First-principles data

The reaction C3H7Cl2Si* + H* → C3H8 + Cl2Si* at a full inhibitor layer of trichloro(propyl)silane (bound by Si(nPr)Cl3 + H* → SiC3H7Cl2* + HCl; 2.6 per nm²) on amorphous Si3N4 with surface densities of 4.3 NH2 and 4.3 NH per nm² (1.16 nm² periodic slab model) was studied in transition-state theory on rev-vdW-DF2//r2SCAN+rVV10 (remark: r2SCAN+rVV10 missed its lab check on layers' densities and losses; its edge-sharing tetrahedra may be unusually reactive; one patch of a glass that a learned potential made; the loss may only thin the layer; the slab has a lower form; with estimated vibrations), where its base-10 logarithm of the per-site net rate in s⁻¹ at 150 °C, assuming no competing reactions equals -23.5, its base-10 logarithm of the per-site net rate in s⁻¹ at 250 °C, assuming no competing reactions equals -16.5, its base-10 logarithm of the per-site net rate in s⁻¹ at 350 °C, assuming no competing reactions equals -11.7 and its base-10 logarithm of the per-site net rate in s⁻¹ at 450 °C, assuming no competing reactions equals -8.2.

wurtzite-structure Al0.75Sc0.25N with 8.33% of its cation sites occupied by Y ((0001) film, +1% biaxial strain, one Al32Sc12Y4N48 SQS) was studied in r2SCAN+rVV10, where its theoretical density equals 3.550 g/cm^3, its ω_eff,⊥ of the polar phonons (⊥ c) equals 583 1/cm and its c-axis effective polar phonon wavenumber equals 459 1/cm.

A vacancy–Hf defect pair (Va_O–Hf_Si) in α-quartz silica (charge -1, spin 1/2, about C1 symmetry, nucleus: O with 2 Si at 1.59 to 1.68 Å, 3.82 Å from the atom with the most spin) was studied in r2SCAN on HSE06 geometries (remark: a lower, rearranged state exists), where its oxygen-17 quadrupole coupling constant (QCC) equals -4.67 MHz and its ∫(ρ↑ − ρ↓) dV over the atom's Voronoi cell equals 0.025 electrons.

Within r2SCAN+rVV10, Si(100)-(2×1), with one H on each dimer atom, after replacing 3.4 H per nm² by I (1.18 nm² cell) (remark: this method missed its lab check on level shifts) is found to have a VBM of the upper half of the slab vs. vacuum of -5.73 eV and a conduction band edge of the slab's upper half on the absolute (vacuum) scale of -4.32 eV.

the isolated neutral Si–Cs diatomic system (lowest-energy state found, zero impact parameter, as a function of c.m. collision energy) was studied in scalar-relativistic LDA (remark: not checked against measurements), where its closest-approach distance at 1000 eV equals 0.564 Å and its closest-approach distance at 3000 eV equals 0.3783 Å.

the gas-phase reaction Ru(vtms)(CO)4 → Ru(CO)4 + SiMe3(vinyl) (vtms: vinyltrimethylsilane) was studied in a collision-limit estimate on ωB97M-V//PBE0-D3(BJ) (remark: not checked against measurements), where its common logarithm of an upper bound on the high-pressure-limit rate constant in s⁻¹ at 200 °C equals 5.9, its common logarithm of an upper bound on the high-pressure-limit rate constant in s⁻¹ at 300 °C equals 8.4 and its common logarithm of an upper bound on the high-pressure-limit rate constant in s⁻¹ at 400 °C equals 10.1.

Within HSE06 on r2SCAN+rVV10 geometries, polar orthorhombic (Pca21) HfO2 with Fe on 6.25% of the cation sites and compensating vacancies on 1.56% of the O sites (stress-free, one quasi-random Hf30Fe2O63 cell, lowest unconstrained path found for polarization reversal in 32 formula units) is found to have a calculated Eg (at the transition state) of 3.7 eV.

One NH3 molecule in a-Si:H with C_H = 10 at.% (simulation cell: H12Si108) (one simulation cell's bottleneck, ring of 12 Si atoms, centered 2.25 Å from the closest atom of the pristine glass, closest contact H···H = 1.79 Å) was studied in transition-state theory on r2SCAN+rVV10 (remark: not checked against measurements; a learned potential made the glass; bonds of the glass change; for the intact gas, which may also react with the glass; another electronic state may be lower; a lower path may be missing; uncertain by an order of magnitude or more; a real film may be far more permeable), where its log₁₀ gas permeability in mol·m/(m²·s·Pa), that cell, dilute limit, 200 °C equals -44.5 and its log₁₀ gas permeability in mol·m/(m²·s·Pa), that cell, dilute limit, 400 °C equals -35.9.